Crystal; Space group; Theory; Calculated band gap [eV]
KLiP2S6; P1; r²SCAN+rVV10; 2.84
Fe3CrO6; R3; r2SCAN; 1.07
vacancy-ordered double perovskite Rb2SnBr6; Fm-3m; HSE06; 2.08
Li2TeI6; P-31m; DD-RSH-CAM with spin-orbit coupling; 2.21